Simulation summary

Formula  Case  Theory  Remark  Quadrupole coupling C_Q of ¹⁷O [MHz]
amorphous InGaZnO4  O atom (bonded to 2 In and 1 Zn; 3.45 Å from the defect) at an O vacancy holding one H (charge +1; as H on metal; the missing O was bonded to 2 Ga and 2 Zn; nearest metals Zn at 1.7 Å, Ga at 1.7 Å, Ga at 2.3 Å, Zn at 2.6 Å and Zn at 3.6 Å)  HSE06 on r2SCAN geometries  such values missed their lab check; a learned potential made the glass  4.66